Simulation summary

Formula	Case	Method	Remark	Result
interstitial nitrogen just below the titanium (0001) surface	1.9 N nm⁻², minimum-energy subsurface site no deeper than 2.15 Å	rev-vdW-DF2	magnetic, but relaxed without spin	lowest of the three N normal-mode frequencies in a rigid host 563 cm-1; N vibrational frequency (second highest of three modes, frozen lattice) 565 cm-1; largest of the three nitrogen vibration frequencies in the rigid-lattice approximation 570 cm-1
subsurface interstitial N under the Pt(111) surface	the most weakly bound atom of an adsorbed layer of 10.6 N atoms/nm² (5 per cell), with the others left on the surface, most stable site 2.15 to 4.3 Å deep	rev-vdW-DF2	-	lowest of the three N normal-mode frequencies in a rigid host 631 cm-1; N vibrational frequency (second highest of three modes, frozen lattice) 635 cm-1; largest of the three nitrogen vibration frequencies in the rigid-lattice approximation 658 cm-1
interstitial nitrogen just below the copper (111) surface	5.9 N/nm² adlayer (3 per cell), weakest-bound atom placed in its most stable position 2.15 to 4.3 Å beneath the surface, all others adsorbed	rev-vdW-DF2	this atom moved to a lower site on the surface, so it may no longer be the most weakly bound; a whole plane shifted sideways, so it may depend on the slab's size	lowest of the three N normal-mode frequencies in a rigid host 378 cm-1; N vibrational frequency (second highest of three modes, frozen lattice) 454 cm-1; largest of the three nitrogen vibration frequencies in the rigid-lattice approximation 531 cm-1
the transition state for diffusion of N into the Al-terminated θ-CuAl2(001) surface	the most weakly bound atom of an adsorbed layer of 9.6 N atoms/nm² (7 per cell), with the others left on the surface, between its most stable site up to 2.15 Å deep and that 2.15 to 5 Å deep	rev-vdW-DF2	the layer reconstructs the surface, and other reconstructions may be lower; a whole plane shifted sideways, so it may depend on the slab's size; the saddle leads to a state with another adatom moved	lower frequency of the two N modes orthogonal to the reaction coordinate in a rigid host 409 cm-1; larger of the two nitrogen normal-mode frequencies transverse to the reaction path with the host immobilized 689 cm-1
interstitial nitrogen just below the ruthenium (101̄1) surface	nitrogen overlayer of 10.6 atoms/nm² (7 per cell), most loosely bound atom at its most stable interstitial site within a depth of 2.15 Å, others left adsorbed	rev-vdW-DF2	-	lowest of the three N normal-mode frequencies in a rigid host 630 cm-1; N vibrational frequency (second highest of three modes, frozen lattice) 632 cm-1; largest of the three nitrogen vibration frequencies in the rigid-lattice approximation 772 cm-1